| Formula | System | Theory | Remark | Result |
|---|---|---|---|---|
| methylated amorphous SiO2 (a model of SiOCH), with 2.8 Si-CH3 and 1.4 OH per nm², carrying the product of O-H* + Ru(EtCp)(NC4H4) → O-Ru(EtCp)* + pyrrole | reaction Ru(EtCp)* + H2 → RuH(EtCp)* + H* (with that H on an atom that held the fragment), 1.45 nm² cell | r2SCAN+rVV10 | one patch of a glass that a learned potential made; the reference surface relaxed to a lower form; the slab may have a lower form | final-state (FS) bond length of the new H–O bond 0.99 angstrom; final-state (FS) bond length of the new Ru–H bond 1.69 angstrom |
| bare Ru(0001) | reaction [C7H8N]* + Ru(tmm)(CO)3 → [C7H8N]Ru(tmm)(CO)2* + CO (Ru(tmm)(CO)3 = tricarbonyl(trimethylenemethane)ruthenium) at a full inhibitor layer of p-toluidine (bound by toluidine → C7H8N* + ½ H2; 1.9 per nm²), 1.57 nm² cell | r2SCAN+rVV10 | an unconfirmed saddle | QTAIM charge of the reacting N atom at the transition state -1.13 e; QTAIM charge of the reacting Ru atom at the transition state 0.87 e; QTAIM charge of the reacting C atom at the transition state 1.07 e |
| clean Pt(111) | reaction [C5H4N]* + Ru(tmm)(CO)3 → [C5H4N]Ru(tmm)(CO)2* + CO (Ru(tmm)(CO)3 = tricarbonyl(trimethylenemethane)ruthenium) at a full inhibitor layer of pyridine (bound by pyridine → C5H4N* + ½ H2; 4.2 per nm²), less one molecule per cell,, 1.67 nm² cell, gas at 10 Pa | transition-state theory on r2SCAN+rVV10 | not checked against measurements; from a constrained structure, not a true saddle; the final products' energy is unknown; with estimated vibrations | log10 of the net rate per site in s⁻¹ at 150 °C, for this reaction in the absence of competing ones -38.4; log10 of the net rate per site in s⁻¹ at 250 °C, for this reaction in the absence of competing ones -31.4; log10 of the net rate per site in s⁻¹ at 350 °C, for this reaction in the absence of competing ones -26.7 |
| bare NiAl(110) surface | reaction Hf(MeCp)2Me(OMe) → Hf(MeCp)2(OMe)* + Me* (Hf(MeCp)2Me(OMe) = methoxo(methyl)bis(methylcyclopentadienyl)hafnium), 0.92 nm² cell | RPBE//r2SCAN+rVV10 | r2SCAN+rVV10 missed its lab check on barriers | reaction barrier from the adsorbed state 1.50 eV; E<sub>TS</sub> relative to the separated reactants 2.09 eV |
| hydroxylated monoclinic HfO<sub>2</sub>(-111) surface with 2.3 terminal and 2.3 bridging OH groups per nm² | reaction Mo(CO)6 → MoC6O6* (in which the surface's O-H bond parts), 1.31 nm² cell | r2SCAN+rVV10 | not checked against measurements | energy of the adsorbed products relative to the separated reactants -1.20 eV |
| bare TiN(100) surface | reaction Mo(cht)(CO)3 → C10H7MoO3* + H* (by C-H scission, on the surface's metal atoms; Mo(cht)(CO)3 = tricarbonyl(cycloheptatriene)molybdenum) at a full inhibitor layer of acetylacetone (enol) (bound by Hacac → C5H7O2* + ½ H2; 3.4 per nm²), less one molecule per cell,, 1.78 nm² cell | optB88-vdW//r2SCAN+rVV10 | not checked against measurements; an unconfirmed saddle | E<sub>TS</sub> relative to the separated reactants 1.51 eV; reaction barrier from the adsorbed state 2.20 eV; transition-state destabilization by the inhibitor (positive if raised), inhibited minus uninhibited surface at their respective best sites 1.97 eV |
| bare Cu(111) | reaction [C4H9S]* + CoCp(CO)2 → C5H5* + [C4H9S]Co(CO)2 (CoCp(CO)2 = dicarbonyl(cyclopentadienyl)cobalt) at a full inhibitor layer of butanethiol (bound by BuSH → C4H9S* + ½ H2; 6.1 per nm²), 1.48 nm² cell, gas at 10 Pa | transition-state theory on rev-vdW-DF2//r2SCAN+rVV10 | not checked against measurements; an inhibitor lifts off the surface, over an unknown barrier; from a constrained structure, not a true saddle; its electronic state is in doubt; with estimated vibrations | Arrhenius activation energy referenced to the adsorbed state at 250 °C 3.66 eV; lg(k/s⁻¹) for the reaction starting from the adsorbed state, 250 °C -22.7; base-10 logarithm of the reactive sticking coefficient, 250 °C -37.6 |
| amorphous Si3N4 with 4.3 NH2 and 4.3 NH per nm² | reaction N-H* + Ru(EtCp)2 → N-Ru(EtCp)* + EtCpH (Ru(EtCp)2 = bis(ethylcyclopentadienyl)ruthenium) at a full inhibitor layer of octylphosphonic acid (bound by OctPO3H2 + NH2* → PC8H18O3* + NH3; 4.3 per nm²), 1.16 nm² cell, gas at 10 Pa | transition-state theory on r2SCAN+rVV10 | not checked against measurements; from a constrained structure, not a true saddle; its edge-sharing tetrahedra may be unusually reactive; one patch of a glass that a learned potential made; other bonds change too; the final products' energy is unknown; the slab has a lower form; with estimated vibrations | log10 of the net rate per site in s⁻¹ at 150 °C, for this reaction in the absence of competing ones -89.8; log10 of the net rate per site in s⁻¹ at 250 °C, for this reaction in the absence of competing ones -72.9; log10 of the net rate per site in s⁻¹ at 350 °C, for this reaction in the absence of competing ones -61.4 |
| non-crystalline Al<sub>2</sub>O<sub>3</sub> with 7.2 surface OH groups per square nanometer | reaction O-H* + RuO4 → O-RuO3(OH)*, 1.11 nm² cell, gas at 10 Pa | transition-state theory on rev-vdW-DF2//r2SCAN+rVV10 | this method missed its lab check on sticking probabilities; includes a surface proton's move; one patch of a glass that a learned potential made; the product can fall back, so it assumes a further step that takes 1 s; the slab has a lower form | log10 of the net rate per site in s⁻¹ at 150 °C, for this reaction in the absence of competing ones -12.6; log10 of the net rate per site in s⁻¹ at 250 °C, for this reaction in the absence of competing ones -12.9; log10 of the net rate per site in s⁻¹ at 350 °C, for this reaction in the absence of competing ones -13.0; log10 of the net rate per site in s⁻¹ at 450 °C, for this reaction in the absence of competing ones -13.1 |
| OH/H-terminated Si(100)-(2×1) (one of each per dimer, all OH on the same side of the dimer row) | reaction O-H* + Ru(dmbd)(CO)3 → O-Ru(CO)3(dmbd·H)* (Ru(dmbd)(CO)3 = tricarbonyl(2,3-dimethylbutadiene)ruthenium), 1.18 nm² cell | rev-vdW-DF2//r2SCAN+rVV10 | r2SCAN+rVV10 missed its lab check on barriers; the saddle may be that of another motion | reaction barrier from the adsorbed state 1.36 eV; E<sub>TS</sub> relative to the separated reactants 0.73 eV |
| bare W(110) | reaction C6H5S* + H2 → PhSH + H* at a full inhibitor layer of benzenethiol (bound by PhSH → C6H5S* + ½ H2; 2.0 per nm²), 1.48 nm² cell | r2SCAN+rVV10 | this method missed its lab check on layers' densities and losses; a lower path may exist; the products lie above the transition state | reaction barrier from the adsorbed state 1.00 eV; E<sub>TS</sub> relative to the separated reactants 0.94 eV; largest E<sub>a</sub> from a path minimum 2.19 eV |
| wz-CoO(0001) with 5.7 bridging OH nm⁻², as a model of the native oxide on cobalt | reaction Ru(cymene)(chd) → Ru(cymene)* + chd (Ru(cymene)(chd) = (1,3-cyclohexadiene)(p-cymene)ruthenium), 1.40 nm² cell | rev-vdW-DF2//r2SCAN+rVV10 | r2SCAN+rVV10 missed its lab check on barriers; a higher saddle may lie on the way; a lower path may exist; the saddle covers only part of the step; this method nearly closes the oxide's gap | reaction barrier from the adsorbed state 1.81 eV; E<sub>TS</sub> relative to the separated reactants 0.86 eV |
| non-crystalline InGaZnO<sub>4</sub> with 6.9 surface OH groups per square nanometer | reaction O-H* + Ru(dmbd)(CO)3 → O-Ru(CO)3(dmbd·H)* (Ru(dmbd)(CO)3 = tricarbonyl(2,3-dimethylbutadiene)ruthenium), 1.16 nm² cell, gas at 10 Pa | transition-state theory on HSE06-D3(BJ)//r2SCAN+rVV10 | r2SCAN+rVV10 missed its lab check on sticking probabilities; a lower path may exist; one patch of a glass that a learned potential made; the product can fall back, so it assumes a further step that takes 1 s; the slab has a lower form; with estimated vibrations | log10 of the net rate per site in s⁻¹ at 150 °C, for this reaction in the absence of competing ones -19.3; log10 of the net rate per site in s⁻¹ at 250 °C, for this reaction in the absence of competing ones -18.6; log10 of the net rate per site in s⁻¹ at 350 °C, for this reaction in the absence of competing ones -18.1; log10 of the net rate per site in s⁻¹ at 450 °C, for this reaction in the absence of competing ones -17.7 |
| clean Mo(110) | MoF6 adsorbed on a full inhibitor layer of trimethoxy(propyl)silane (bound by Si(nPr)(OMe)3 → SiC5H13O2* + CH2O* + ½ H2; 2.0 per nm²), less one molecule per cell,, 1.54 nm² cell | transition-state theory on rev-vdW-DF2//r2SCAN+rVV10 | not checked against measurements; the reference layer relaxed to a lower form; with estimated vibrations | Arrhenius desorption activation energy of the intact molecule at 400 °C 4.17 eV; log10[k<sub>des</sub>,mol (s⁻¹)] at 250 °C -24.0; log10[k<sub>des</sub>,mol (s⁻¹)] at 400 °C -15.0; log10[k<sub>des</sub>,mol (s⁻¹)] at 550 °C -9.3 |
| Si<sub>0.5</sub>Ge<sub>0.5</sub>(100) surface with each dimer's Si bearing OH and its Ge bearing H, on alternate sides of the dimer row | reaction Ge-H* + Hf(NMe2)4 → Ge-Hf(NMe2)3* + HNMe2 (Hf(NMe2)4 = tetrakis(dimethylamido)hafnium), 1.22 nm² cell | ωB97M-V//r2SCAN+rVV10 | not checked against measurements; one random arrangement of the alloy | energy of the adsorbed products relative to the separated reactants -1.50 eV; ΔE<sub>rxn</sub> (separated reactants → separated products) -0.49 eV; reaction energy from the separated reactants to the separated products, with the surface annealed -0.63 eV; E<sub>des</sub> of the gaseous product 1.01 eV |
| amorphous WO3 with 4.1 OH per nm² (a model of tungsten's native oxide), carrying the product of O-H* + MoCp2H2 → O-MoH2(C5H5)* + CpH | reaction MoH2(C5H5)* + H2 → MoH3(C5H5)* + H* (with that H on an atom that held the fragment), 1.46 nm² cell | r2SCAN+rVV10 | not checked against measurements; a higher saddle may lie on the way; an unconfirmed saddle; one patch of a glass that a learned potential made | reaction barrier from the adsorbed state 0.77 eV; E<sub>TS</sub> relative to the separated reactants 0.66 eV |